First-principles data

We ran DFT-PBEsol on In3Ag5O4 (C2/m, No. 12) (P = 6 GPa) and found that its volume is 17 Å³/atom.